Computed values

Within MACE-MPA-0 (machine-learned potential), orthorhombic AlTi3Pt3Co [C222] is found to have a lowest zone-centre optic mode frequency (negative when imaginary) of 63.69 cm⁻¹.

hexagonal BaKSb [P-62m] was studied in PBEsol, where its lowest zone-centre optic mode frequency (negative when imaginary) equals 47.69 cm⁻¹.

cubic AuHf3N [Pm-3m] was studied in PBEsol, where its lowest zone-centre optic mode frequency (negative when imaginary) equals 78.75 cm⁻¹.

Within HSE06, orthorhombic Mn2InYO7 [Imma] is found to have a lowest zone-centre optic mode frequency (negative when imaginary) of 17.60 cm⁻¹.